Calculated properties

Compound & Space group & System & Method & Result & expt. \\
\hline
Ba₄AsTe₂Br & I4/mmm & at the lattice parameters of Ba₄SbTe₂Br & DFT (PBEsol) & G_VRH 15.80 GPa; VRH Young's modulus 39.32 GPa; stiffness matrix element C11 62.72 GPa; stiffness matrix element C12 7.89 GPa; stiffness matrix element C13 9.30 GPa & - \\
Ni₂CuIn₄ & R3̄m & - & SevenNet-0 (machine-learned potential) & G_VRH 18.17 GPa; VRH Young's modulus 50.58 GPa; stiffness matrix element C11 98.29 GPa; stiffness matrix element C12 67.26 GPa; stiffness matrix element C13 65.41 GPa; stiffness matrix element C33 107.9 GPa & - \\
ScGa₂YN₄ & Pmm2 & - & DFT (PBEsol) & G_VRH 41.79 GPa; VRH Young's modulus 114.6 GPa; ν_VRH 0.371; aggregate compressional wave velocity V_P 6.367 km/s; transverse wave speed c_T in a polycrystalline solid 2.881 km/s & - \\
orthorhombic calcium zirconate & Pnma & - & rigid-ion Morse (force field) & G_VRH 95.35 GPa; VRH Young's modulus 242.2 GPa; ν_VRH 0.270; aggregate compressional wave velocity V_P 8.107 km/s; transverse wave speed c_T in a polycrystalline solid 4.548 km/s; Debye characteristic temperature from elastic data 642.2 K & Young's modulus 180 GPa (ceramic) \\
AgCd₂AlS₄ & I4̄2m & - & DFT (PBEsol) & G_VRH 19.18 GPa; VRH Young's modulus 52.54 GPa; stiffness matrix element C11 83.88 GPa; stiffness matrix element C12 59.78 GPa; stiffness matrix element C13 59.41 GPa & - \\
Cs₂MgPb & Cmcm & - & r2SCAN meta-GGA & G_VRH 4.77 GPa; VRH Young's modulus 12.47 GPa; ν_VRH 0.308; aggregate compressional wave velocity V_P 2.018 km/s; transverse wave speed c_T in a polycrystalline solid 1.064 km/s & - \\
TaNi₂ & Fd3̄m & - & SevenNet-l3i5 (machine-learned potential) & G_VRH 84.05 GPa; VRH Young's modulus 225.6 GPa; stiffness matrix element C11 321.0 GPa; stiffness matrix element C12 195.8 GPa; stiffness matrix element C44 102.4 GPa; ν_VRH 0.342 & - \\
C₁₂H₁₀Br₂ZnN₂O₄ & P1̄ & - & MACE-MPA-0+D3(BJ) (machine-learned potential) & G_VRH 9.02 GPa; VRH Young's modulus 23.96 GPa; ν_VRH 0.328 & - \\